* amorphous In-Ga-Zn-O (In:Ga:Zn = 2:3:1), O atom (bonded to 1 In and 2 Ga; 2.76 Å from the defect) at an O vacancy holding one H (charge +1; as H on metal; the missing O was bonded to 1 In and 2 Ga; nearest metals Ga at 1.7 Å, In at 2.0 Å, Ga at 2.8 Å, Ga at 2.9 Å and Ga at 3.3 Å): r²SCAN (remark: not checked against measurements; a learned potential made the glass; without the cell's charged background, about 0.2 eV higher per unit of positive charge; with the core hole its sign may differ) initial-state O 1s binding-energy shift (relative to its element's mean in the defect-free film) 0.05 eV, initial-state O 1s binding-energy shift (relative to the same atom without the defect) -0.02 eV